Calculated properties

Compound, Space group, Functional, Near-EF spin polarization [%], Maximum site-projected spin moment [Bohr magnetons]
V2Pt2SSe7, Pm, DFT-r2SCAN, 53.98, 1.288